Calculated properties

## MnFe3Co2Ni2 (space group C222)
DFT (PBEsol) results
remark: doubtful
mass per unit volume: 8.951 g cm⁻³
average nearest-neighbor distance: 2.445 Å
cell length a: 4.902 Å
lattice constant b: 7.031 Å
lattice constant c: 4.927 Å
average distance from Mn to its 12 nearest neighbors: 2.471 Å

## RbCa2O6I (space group No. 148)
DFT (r2SCAN) results
mass per unit volume: 4.094 g cm⁻³
average nearest-neighbor distance: 2.060 Å
cell length a: 6.116 Å
lattice constant c: 14.59 Å
average distance from Ca to its 6 nearest neighbors: 2.388 Å

## CaMg2SeS2 (space group Immm)
DFT (r2SCAN) results
mass per unit volume: 3.120 g cm⁻³
average nearest-neighbor distance: 2.634 Å
cell length a: 3.821 Å
lattice constant b: 5.591 Å
lattice constant c: 11.55 Å
average distance from S to its 6 nearest neighbors: 2.721 Å

## HgBe4SSe4 (space group R3m)
hybrid DFT (HSE06) results
mass per unit volume: 5.233 g cm⁻³
average nearest-neighbor distance: 2.225 Å
cell length a: 3.708 Å
lattice constant c: 46.74 Å
average nearest-neighbor distance at the 4-coordinate Be site: 2.236 Å